Simulation summary

formula, system, method, remark, result
amorphous SiO2 surface with an OH density of 4.1 nm⁻², "reaction [C3H8Si]H* + RuO4 → [C3H8Si]ORuO2(OH)* at a full inhibitor layer of (dimethylamino)trimethylsilane (bound by SiMe3(NMe2) + H* → SiC3H9* + C2H7N; 2.8 per nm²), less one molecule per cell,, 1.45 nm² periodic slab, gas held at 10 Pa", transition-state theory on rev-vdW-DF2//r²SCAN+rVV10, not checked against measurements; one patch of a glass that a learned potential made; the slab has a lower form; with estimated vibrations, "Arrhenius Ea of the reaction from the adsorbed state at 250 °C 1.19 eV; log10(k/s⁻¹) from the adsorbed state at 250 °C 0.1; log10(k_rev/s⁻¹) at 250 °C 0.1; base-10 logarithm of the reactive sticking coefficient, 250 °C -13.2"
bare W(110), "reaction [C5HF6O2]* + Mo(CO)6 → [C5HF6O2]Mo(CO)5* + CO at a full inhibitor layer of hexafluoroacetylacetone (enol) (bound by Hhfac → C5HO2F6* + ½ H2; 2.0 per nm²), 1.48 nm² cell, gas at 10 Pa", transition-state theory on rev-vdW-DF2//r²SCAN+rVV10, "not checked against measurements; from a constrained structure, not a true saddle; the top may be a constrained point on the way into the layer; with estimated vibrations", "Arrhenius Ea of the reaction from the adsorbed state at 250 °C 1.09 eV; log10(k/s⁻¹) from the adsorbed state at 250 °C 3.0; log10(k_rev/s⁻¹) at 250 °C 6.7; base-10 logarithm of the reactive sticking coefficient, 250 °C -11.4"
amorphous HfO2 with 6.7 OH per nm², "reaction O-H* + Hf(MeCp)2Me(OMe) → O-Hf(MeCp)2Me* + MeOH (Hf(MeCp)2Me(OMe) = methoxo(methyl)bis(methylcyclopentadienyl)hafnium) at a full inhibitor layer of aniline (bound by aniline + OH* → C6H6N* + H2O; 4.2 per nm²), less one molecule per cell,, 1.19 nm² cell, gas at 10 Pa", transition-state theory on ωB97M-V//r²SCAN+rVV10, "not checked against measurements; a surface atom is drawn up, over an unknown barrier; an unconfirmed saddle; one patch of a glass that a learned potential made; with estimated vibrations", "Arrhenius Ea of the reaction from the adsorbed state at 250 °C 2.12 eV; log10(k/s⁻¹) from the adsorbed state at 250 °C -9.6; log10(k_rev/s⁻¹) at 250 °C 6.1; base-10 logarithm of the reactive sticking coefficient, 250 °C -18.7"
amorphous Al2O3 with 7.2 OH per nm², "reaction [C6H6N]* + MoCl5 → Cl* + [C6H6N]MoCl4 at a full inhibitor layer of aniline (bound by aniline + OH* → C6H6N* + H2O; 4.5 per nm²), 1.11 nm² cell, gas at 10 Pa", transition-state theory on HSE06-D3(BJ)//r²SCAN+rVV10, "not checked against measurements; a higher saddle may lie on the way; from a constrained structure, not a true saddle; its electronic state is in doubt; one patch of a glass that a learned potential made; the constraint may raise the top; the slab has a lower form; with estimated vibrations", Arrhenius Ea of the reaction from the adsorbed state at 400 °C 2.30 eV; log10(k/s⁻¹) from the adsorbed state at 400 °C -6.9
amorphous Si3N4 with 4.3 NH2 and 4.3 NH per nm², "reaction NH2* + phenol → OPh* + NH3, 1.16 nm² cell, gas at 10 Pa", transition-state theory on rev-vdW-DF2//r²SCAN+rVV10, this method missed its lab check on sticking probabilities; its edge-sharing tetrahedra may be unusually reactive; one patch of a glass that a learned potential made; the slab has a lower form; with estimated vibrations, "Arrhenius Ea of the reaction from the adsorbed state at 250 °C 1.13 eV; log10(k/s⁻¹) from the adsorbed state at 250 °C 1.5; log10(k_rev/s⁻¹) at 250 °C 0.2; base-10 logarithm of the reactive sticking coefficient, 250 °C -7.4"
bare TiN(100), "reaction RuCp2 → C10H9Ru* + H* (by C-H scission, with the H going to the surface's N; RuCp2 = bis(cyclopentadienyl)ruthenium) at a full inhibitor layer of acetic acid (bound by AcOH → C2H3O2* + ½ H2; 5.6 per nm²), 1.78 nm² cell, gas at 10 Pa", transition-state theory on r²SCAN+rVV10, not checked against measurements; a higher saddle may lie on the way; with estimated vibrations, "Arrhenius Ea of the reaction from the adsorbed state at 250 °C 3.50 eV; log10 A (s⁻¹), reaction from the adsorbed state, 250 °C 12.8; log10(k/s⁻¹) from the adsorbed state at 250 °C -21.0; log10(r_fwd / s⁻¹) per site at 250 °C, reverse reaction neglected -28.9"
bare Ru(0001), "reaction Ru(chd)(CO)3 → Ru(chd)(CO)2* + CO* (Ru(chd)(CO)3 = tricarbonyl(1,3-cyclohexadiene)ruthenium) at a full inhibitor layer of acetylacetone (enol) (bound by Hacac → C5H7O2* + ½ H2; 2.5 per nm²), 1.57 nm² cell, gas at 10 Pa", transition-state theory on rev-vdW-DF2//r²SCAN+rVV10, "not checked against measurements; from a constrained structure, not a true saddle; the inhibitors move aside, over an unknown barrier; the top may be a constrained point on the way into the layer; with estimated vibrations", "Arrhenius Ea of the reaction from the adsorbed state at 250 °C 1.44 eV; log10(k/s⁻¹) from the adsorbed state at 250 °C -1.8; log10(k_rev/s⁻¹) at 250 °C -8.8; base-10 logarithm of the reactive sticking coefficient, 250 °C -14.5"
amorphous TiO2 surface with an OH density of 4.1 nm⁻², "reaction O-H* + Ru(tmm)(CO)3 → O-Ru(CO)3(tmm·H)* (Ru(tmm)(CO)3 = tricarbonyl(trimethylenemethane)ruthenium) at a full inhibitor layer of bis(dimethylamino)dimethylsilane (bound by SiMe2(NMe2)2 + H* → SiC4H12N* + C2H7N; 2.0 per nm²), less one molecule per cell,, 1.46 nm² periodic slab, gas held at 10 Pa", transition-state theory on rev-vdW-DF2//r²SCAN+rVV10, not checked against measurements; one patch of a glass that a learned potential made; with estimated vibrations, "Arrhenius Ea of the reaction from the adsorbed state at 250 °C 1.04 eV; log10(k/s⁻¹) from the adsorbed state at 250 °C 2.8; log10(k_rev/s⁻¹) at 250 °C 3.3; log10(r_fwd / s⁻¹) per site at 250 °C, reverse reaction neglected -5.8"